Simulation summary

Within SevenNet-l3i5 (machine-learned potential), Ba2Sr2P2O (space group I4/mmm) is found to have a bulk modulus of 45 GPa. Within r²SCAN, Hf4ZrC2N3 (space group C2/m) is found to have a lattice constant a of 10.74 Å, a lattice constant b of 3.243 Å, a lattice constant c of 7.953 Å, a density of 11.98 g/cm³, a mean distance to the nearest neighbour of 2.262 Å and a β of the conventional cell of 119.3 °. Within GGA-PBEsol, a (001)-oriented surface of NbPtAu (space group Cmcm, orthorhombic) (11.6 Å thin film) is found to have a surface energy of 2.15 J/m2. Within DFT-LDA, Sb_Bi (site 1 of 3) in AgBi3S5 (space group C2/m, monoclinic) (site fraction 1/18) (remark: doubtful: it includes the strain energy of another functional's geometry) is found to have a substitution energy of 0.32 eV. Within r²SCAN, CrPt4PdP (space group P4/mmm) is found to have a density of states within about 0.4 eV of the Fermi level of 0.649 states/eV per atom, a spin polarisation near the Fermi level of 68.83 % and a largest spin moment on one atom of 3.440 μB. Ag4CuNiAl2Te8 (space group C2, monoclinic) was studied in r²SCAN (remark: doubtful: it includes the strain energy of another functional's geometry), where its energy of mixing from Ag2CuAlTe4 and Ag2NiAlTe4 in the I-4 structure equals -1.676 meV/atom. V_Br^{×} in TlMnVBr6 (space group P312, trigonal) (27-atom supercell, referenced to the pure elements) was studied in r2SCAN+rVV10 (remark: doubtful: it includes the strain energy of another functional's geometry), where its formation energy equals 1.54 eV. Within SCAN, the (100) surface of KO3I (space group P21/m) (8.3 Å film) is found to have a calculated smallest direct gap of 3.925 eV. In the lab, bulk KO3I (P1) shows an optical gap of 4.02 eV (single crystal, 298 K, optical absorption edge). A (10-10)-oriented surface of Ni6Zn2Ge (space group P-62m, hexagonal) (17.6 Å thin film) was studied in vdW-DF2, where its density of states within about 0.2 eV of the Fermi level equals 0.772 states/eV per atom. Nb_Al in aluminium nitride (site fraction 1/24) was studied in r²SCAN, where its lattice constant a equals 3.131 Å, its lattice constant c equals 4.976 Å, its mean distance from the doped site to its 4 nearest neighbours equals 2.100 Å and its change in volume per atom equals 1.528 %. V_Sb^{×} (site 3 of 3) in Ga6AlSb7 (space group R3, rhombohedral) (28-atom supercell, referenced to the pure elements) was studied in HSE (remark: doubtful: it includes the strain energy of another functional's geometry), where its formation energy equals 3.78 eV. Within MS-B86bl, Rh_Al^{×} in RhCoAl2 (space group Fm-3m, cubic) (32-atom supercell, referenced to the pure elements) is found to have a formation energy of 2.75 eV. CoCrAs2 (space group Pmn2_1, orthorhombic) was studied in MACE-MPA-0 (machine-learned potential), where its volume equals 14.4 Å³/atom. SnPd7Te8 (space group P2/m) (middle pair) was studied in r2SCAN+SOC (remark: doubtful: it includes the strain energy of another functional's geometry), where its interaction energy of the pair (negative for attraction) equals -0.239 eV. Within GGA-PBEsol, Ba_i^{×} in ordered Ba0.5Sr0.25Ca0.25 (space group P4mm, tetragonal) (cell size N_atoms = 32) is found to have a density of states within about 0.4 eV of the Fermi level of 1.390 states/eV per atom. V_Sn^{×} in SrAu2ZnSn (space group I-4m2, tetragonal) (25-atom supercell, referenced to the pure elements) was studied in r²SCAN, where its formation energy equals 1.28 eV.